{"compound": "C₁₄H₂₀N₂O₄", "space_group": "C2/c, monoclinic", "method": "r2SCAN+rVV10", "C 2p orbital occupancy per atom": 2.7, "occupied C 2p band center relative to the valence band maximum [eV]": -5.12, "H 1s orbital occupancy per atom": 0.6, "occupied H 1s band center relative to the valence band maximum [eV]": -5.28, "O 2p orbital occupancy per atom": 4.6, "occupied O 2p band center relative to the valence band maximum [eV]": -3.03}